{"compound": "monoclinic Si₄Ti₃Zr", "space_group": "Cm", "system": "-2% axial strain in the [100] direction", "method": "DFT-PBEsol", "frequency of the lowest Γ-point optical mode (negative values denote imaginary frequencies) [cm^-1]": 151.5}
{"compound": "BaSrS2O8", "space_group": "R-3", "method": "r²SCAN+D3(BJ)", "frequency of the lowest Γ-point optical mode (negative values denote imaginary frequencies) [cm^-1]": 76.15, "ε∞ (isotropic average)": 2.609, "n∞ (orientational average)": 1.615, "ne − no": -0.022}
{"compound": "orthorhombic Be₃HgSTe₃", "space_group": "Amm2", "method": "DFT (r2SCAN)", "frequency of the lowest Γ-point optical mode (negative values denote imaginary frequencies) [cm^-1]": 32.72}
{"compound": "trigonal NbTaV", "space_group": "P3m1", "method": "PET-OMat-S (machine-learned potential)", "frequency of the lowest Γ-point optical mode (negative values denote imaginary frequencies) [cm^-1]": 99.52}
{"compound": "cubic CdH₆IrNa", "space_group": "F-43m", "system": "under an applied pressure of 7.5 GPa", "method": "DFT (r2SCAN)", "frequency of the lowest Γ-point optical mode (negative values denote imaginary frequencies) [cm^-1]": 99.69}
{"compound": "tetragonal Ag₃Au", "space_group": "I4/mmm", "system": "(001)-plane biaxial strain: -1%", "method": "DFT (r2SCAN)", "frequency of the lowest Γ-point optical mode (negative values denote imaginary frequencies) [cm^-1]": 89.84}
{"compound": "CrCu5", "space_group": "Cmmm", "method": "DFT-PBEsol", "remark": "not the ground state", "frequency of the lowest Γ-point optical mode (negative values denote imaginary frequencies) [cm^-1]": 158.0}
{"compound": "hexagonal GaO₂STi₄", "space_group": "P-6m2", "method": "DFT-PBEsol", "frequency of the lowest Γ-point optical mode (negative values denote imaginary frequencies) [cm^-1]": 93.04, "phonon resistivity ρph perpendicular to c at T = 300 K [μΩ-cm]": 144.5, "phonon-limited resistivity along the c axis at 300 K [μΩ-cm]": 146.6, "electron-phonon coupling strength λ": 1.123, "mean free path of electrons at 300 K [nm]": 1.539}
{"compound": "Mg2ZnCdSe4", "space_group": "Cm", "system": "+3% biaxial strain in the (010) plane", "method": "DFT-PBEsol", "frequency of the lowest Γ-point optical mode (negative values denote imaginary frequencies) [cm^-1]": 45.06}
{"compound": "KGa2F7", "space_group": "Cmmm", "system": "on the lattice of KSc2F7", "method": "DFT (r2SCAN)", "frequency of the lowest Γ-point optical mode (negative values denote imaginary frequencies) [cm^-1]": -109.1, "ε∞ (isotropic average)": 2.296, "n∞ (orientational average)": 1.515}
{"compound": "NiSi2", "space_group": "Fm-3m", "system": "+3% uniaxial strain along [110], other dimensions held", "method": "DFT-PBEsol", "frequency of the lowest Γ-point optical mode (negative values denote imaginary frequencies) [cm^-1]": 277.0, "electron-phonon coupling strength λ": 0.289, "mean free path of electrons at 300 K [nm]": 12.48}
{"compound": "rhombohedral As₂In₄NP", "space_group": "R3m", "system": "+2% axial strain in the [1-100] direction", "method": "DFT (r2SCAN)", "frequency of the lowest Γ-point optical mode (negative values denote imaginary frequencies) [cm^-1]": 35.29}
{"compound": "tetragonal HfSb₂", "space_group": "I4/mcm", "method": "hybrid DFT (HSE06)", "frequency of the lowest Γ-point optical mode (negative values denote imaginary frequencies) [cm^-1]": 52.65}
{"compound": "cubic BaS₄Sr₃", "space_group": "Pm-3m", "method": "DFT-PBEsol", "frequency of the lowest Γ-point optical mode (negative values denote imaginary frequencies) [cm^-1]": 70.92, "ε∞ (isotropic average)": 4.891, "n∞ (orientational average)": 2.212, "ne − no": 0.000}
{"compound": "cubic AlW", "space_group": "Fd-3m", "method": "EAM (force field)", "frequency of the lowest Γ-point optical mode (negative values denote imaginary frequencies) [cm^-1]": 129.4}
{"compound": "MgNi2Si2", "space_group": "I4/mmm", "method": "PET-OMat-S (machine-learned potential)", "frequency of the lowest Γ-point optical mode (negative values denote imaginary frequencies) [cm^-1]": 135.8}
{"compound": "tetragonal C₄MgN₄S₄Zn", "space_group": "I-4", "method": "DFT-PBEsol", "frequency of the lowest Γ-point optical mode (negative values denote imaginary frequencies) [cm^-1]": 54.59, "ε∞ (isotropic average)": 2.852, "n∞ (orientational average)": 1.689, "ne − no": -0.072}
{"compound": "hexagonal Al₂N₃Sc", "space_group": "P-6m2", "system": "+1.5% axial strain in the [1-100] direction", "method": "DFT-PBEsol", "frequency of the lowest Γ-point optical mode (negative values denote imaginary frequencies) [cm^-1]": 155.1}
{"compound": "L12 Pt₃Zr", "system": "(001)-plane biaxial strain: +0.75%", "method": "hybrid DFT (HSE06)", "frequency of the lowest Γ-point optical mode (negative values denote imaginary frequencies) [cm^-1]": 110.4}
{"compound": "L10 IrV", "space_group": "P4/mmm", "method": "hybrid DFT (HSE06)", "frequency of the lowest Γ-point optical mode (negative values denote imaginary frequencies) [cm^-1]": 179.4}
{"compound": "orthorhombic AsGa₃InP₃", "space_group": "Amm2", "system": "+0.5% axial strain in the [001] direction", "method": "MACE-MPA-0+D3(BJ) (machine-learned potential)", "frequency of the lowest Γ-point optical mode (negative values denote imaginary frequencies) [cm^-1]": 63.22}
{"compound": "ZrP2O6F2", "space_group": "P-3m1", "system": "+3% biaxial strain in the (0001) plane", "method": "rVV10", "frequency of the lowest Γ-point optical mode (negative values denote imaginary frequencies) [cm^-1]": 64.58}
{"compound": "tetragonal Ni₄W", "space_group": "I4/m", "system": "+1% axial strain in the [100] direction", "method": "DFT-PBEsol", "frequency of the lowest Γ-point optical mode (negative values denote imaginary frequencies) [cm^-1]": 180.6}
{"compound": "palmierite-type Ba₃Nb₂O₈", "system": "(10-10)-plane biaxial strain: -2%", "method": "DFT-PBEsol", "frequency of the lowest Γ-point optical mode (negative values denote imaginary frequencies) [cm^-1]": -63.30, "ε∞ (isotropic average)": 3.925, "n∞ (orientational average)": 1.981}
{"compound": "AlB2-type B₂Mg", "space_group": "P6/mmm", "system": "shear strain of +4.5% between the [1-100] and [11-20] directions", "method": "DFT (r2SCAN)", "frequency of the lowest Γ-point optical mode (negative values denote imaginary frequencies) [cm^-1]": 323.5}
{"compound": "tetragonal Ba₂CaLaSb₂", "space_group": "P-4m2", "method": "HISS", "frequency of the lowest Γ-point optical mode (negative values denote imaginary frequencies) [cm^-1]": -86.05}
{"compound": "GeSi3", "space_group": "P3m1", "method": "DFT (r2SCAN)", "frequency of the lowest Γ-point optical mode (negative values denote imaginary frequencies) [cm^-1]": 94.08, "direction-averaged lattice contribution to the thermal conductivity at 300 K [W/(m·K)]": 79.13, "300 K lattice thermal conductivity (LTC) transverse to the c axis [W/(m·K)]": 89.31, "orientation-averaged phonon thermal conductivity at 300 K for isotopically pure material [W/(m·K)]": 90.13, "lab value": "Si0.75Ge0.25 (alloy, amorphous): thermal conductivity = 0.76 W/(m K) (298 K, sputtered film, out-of-plane), thermal conductivity = 0.76 W/(m K) (film, differential 3-omega)"}
{"compound": "trigonal CaF₆LaNa", "space_group": "P3", "system": "(0001)-plane biaxial strain: -3%", "method": "DFT (r2SCAN)", "frequency of the lowest Γ-point optical mode (negative values denote imaginary frequencies) [cm^-1]": 106.2, "ε∞ (isotropic average)": 2.390, "n∞ (orientational average)": 1.546, "ne − no": 0.023}
{"compound": "trigonal NiSbTe", "space_group": "P3m1", "method": "rVV10", "frequency of the lowest Γ-point optical mode (negative values denote imaginary frequencies) [cm^-1]": 89.05}
{"compound": "TiFe2Sn", "space_group": "Fm-3m", "system": "on the lattice of TiRu2Sn", "method": "DFT (LDA)", "remark": "doubtful", "frequency of the lowest Γ-point optical mode (negative values denote imaginary frequencies) [cm^-1]": 172.8}
{"compound": "Ca2In3GaTe8", "space_group": "Pm", "system": "+3.6% biaxial strain in the (010) plane, other dimensions held", "method": "hybrid DFT (HSE06)", "frequency of the lowest Γ-point optical mode (negative values denote imaginary frequencies) [cm^-1]": 22.44}
{"compound": "orthorhombic Hf₂SSe", "space_group": "Imma", "method": "DFT-PBEsol", "frequency of the lowest Γ-point optical mode (negative values denote imaginary frequencies) [cm^-1]": 83.92}